Simulation summary

## Y2PtPd3In2 in P3m1, Ge substituting for In (next to 6 Pd), 1 in 8
PET-MAD-S 1.6 (machine-learned potential) results
substitution energy: 0.0 eV

## magnesium polonide in F-43m
DD-r²SCANH results
calculated band gap: 2.4 eV

## SrBi2HfO6 in R3, Pb substituting for Bi (site 2 of 2), 1 in 6
optB88-vdW results
remark: doubtful: the moment doesn't fit the electron count, so bands are partly filled on this k-mesh
net spin moment of the cell: 0.877 μB
largest spin moment on one atom: 0.148 μB

## NbWCrN3 in Cm, V(W)[0] center, 24-atom cell
r2SCAN results
density of states within about 0.4 eV of the Fermi level: 0.354 states/eV per atom
spin polarisation near the Fermi level: -5.69 %
net spin moment of the cell: 0.969 μB
largest spin moment on one atom: 2.635 μB

## RbNiBr3 in P63/mmc
WC results
remark: not the ground state
largest spin moment on one atom: 1.372 μB

## Hf2RuPdBi2 in I-42d, (0 1 0) face, 4.5 Å film
HSE06 results
electron affinity: 3.6 eV

## Ti4NiC2 in Cmcm, Mn(Ni) center, 1 in 6
r²SCAN+rVV10 results
substitution energy: 1.4 eV

## Pd4AuZn5 in P4/mmm, neutral Zn-on-Au antisite, 40-atom cell
r²SCAN+rVV10 results
density of states within about 0.4 eV of the Fermi level: 0.251 states/eV per atom

## TiW3N4 in Imm2, neutral N interstitial, 32-atom cell, from the pure elements
MS-PBEl results
remark: doubtful: it includes the strain energy of another functional's geometry
formation energy: 4.6 eV

## Sc4SnC2Sb in P-6m2, neutral Sc vacancy (site 1 of 2), 32-atom cell
LDA results
density of states within about 0.4 eV of the Fermi level: 0.378 states/eV per atom

## SrScSb in I4/mmm, Sb(Sc)[0] center, 30-atom cell
MS-PBEl results
density of states within about 0.4 eV of the Fermi level: 0.759 states/eV per atom

## Hf5Co2Au in I4/mcm, Hf(Co)[0] center, 32-atom cell, from the pure elements
HSE06 results
remark: doubtful: it includes the strain energy of another functional's geometry
formation energy: 1.9 eV